DFT results

DFT (r2SCAN) run on Sr2Ir3AuGe4 (space group P-4m2) finished: mean Bader charge (Sr) = 1.41 e, mean Bader charge (Ir) = -1.09 e, mean Bader charge (Au) = -0.64 e, mean Bader charge (Ge) = 0.27 e